Simulation summary

MACE-MPA-0 (machine-learned potential) run on Ag5Ge2 (R-3m) (remark: without LO-TO splitting) finished: maximum zone-center phonon frequency (no LO-TO splitting) = 152 cm-1